Simulation summary

Q: What does HSE06 hybrid DFT give for interstitial O near the interface of amorphous Al2O3 on amorphous InGaZn4O7 (6.7 Å into the amorphous InGaZn4O7 from interface 1, bonded to 2 O at charge +2, bonded to 1 Ga + 1 In + 2 Zn at charge -2) (remark: one site in one model; a metastable level; the glass itself may hold the carrier; this method missed its lab check; includes rebonding)?
A: The vertical charge transition level above the VBM of amorphous InGaZn₄O₇ (charge -1 → -2) is 2.68 eV, the Franck-Condon shift in the final state of the -1 → -2 charge transition is 1.69 eV and the mass-weighted displacement ΔQ between charge states -1 and -2 is 12.3 amu^½ Å.